Simulation summary

A Ga atom (bonded to 4 O at 1.82 to 1.85 Å) (the lower in coupling of 2 such) in amorphous In-Ga-Zn oxide (In:Ga:Zn = 1:4:1) (defect-free, quenched sample 4) was studied in HSE06 on r2SCAN geometries (remark: such values missed their lab check; a learned potential made the glass), where its quadrupole interaction constant C_Q of the ⁷¹Ga nucleus equals -12.2 MHz. A Ga atom (bonded to 4 O and 1 H; to 4 O without the defect; 1.76 Å from the defect) at interstitial H (charge -1; as H on metal; nearest metals Zn at 1.6 Å, Ga at 1.8 Å, Ga at 2.7 Å, Ga at 2.8 Å and Ga at 2.8 Å) in amorphous Ga-Zn oxide (Ga:Zn = 5:1) was studied in HSE06 on r2SCAN geometries (remark: such values missed their lab check; a learned potential made the glass; usually not the lowest form at this charge), where its quadrupole interaction constant C_Q of the ⁷¹Ga nucleus equals 15.6 MHz. A Ga atom (bonded to 4 O; 3.55 Å from the defect) at an O vacancy holding one H (charge -1; as H on metal; the missing O was bonded to 1 In and 2 Ga; nearest metals Ga at 1.3 Å, Ga at 1.8 Å, In at 2.4 Å, Ga at 3.1 Å and Ga at 3.6 Å) in In-Ga-O in the amorphous phase (In:Ga at. ratio 1:5) was studied in LAK on r2SCAN geometries (remark: such values missed their lab check; a learned potential made the glass; the structure isn't a minimum in HSE06; it may ionize in a larger cell; metals trap two of the electrons, and in HSE06 such forms are almost never as stable as charge +1), where its quadrupole interaction constant C_Q of the ⁷¹Ga nucleus equals 20.9 MHz. A Ga atom (with a share of the trapped electrons; neighbours O at 1.85, 1.87 and 2.06 Å; nearest metal Ga at 2.47 Å; 1.79 Å from the defect) at an O vacancy holding one H (charge -1; as H on metal; the missing O was bonded to 1 In, 2 Ga and 1 Zn; nearest metals Ga at 1.6 Å, Ga at 1.8 Å, Zn at 2.5 Å, In at 2.8 Å and Ga at 3.3 Å) in amorphous mixed oxide of indium, gallium and zinc in the atomic proportions 2:3:1 was studied in HSE06 on r2SCAN geometries (remark: such values missed their lab check; a learned potential made the glass; metals trap two of the electrons, and in HSE06 such forms are almost never as stable as charge +1), where its quadrupole interaction constant C_Q of the ⁷¹Ga nucleus equals 36.3 MHz and its asymmetry parameter η of the electric field gradient tensor equals 0.55.